Calculated properties

* SiI3OH–MoSi2(110) adsorption system (tetragonal substrate, molybdenum/silicon surface termination): optB88-vdW//rev-vdW-DF2 (remark: the same calculation in rev-vdW-DF2 missed its lab check on binding energies) ΔG of adsorption at 200 °C and a pressure of 10 Pa, harmonic adsorbate model -1.61 eV, ΔG of adsorption at 300 °C and a pressure of 10 Pa, harmonic adsorbate model -1.32 eV, ΔG of adsorption at 400 °C and a pressure of 10 Pa, harmonic adsorbate model -1.04 eV
* C2H4 adsorbed on Al/Ni-terminated NiAl(110): rev-vdW-DF2 (remark: this method missed its lab check on binding energies) ΔG of adsorption at 200 °C and a pressure of 10 Pa, harmonic adsorbate model 0.68 eV, ΔG of adsorption at 300 °C and a pressure of 10 Pa, harmonic adsorbate model 0.91 eV, ΔG of adsorption at 400 °C and a pressure of 10 Pa, harmonic adsorbate model 1.14 eV